DFT results

Crystal, Symmetry, Theory, Computed smallest direct gap [eV]
Al3As2P, "P3m1, no. 156", r²SCAN0, 4.065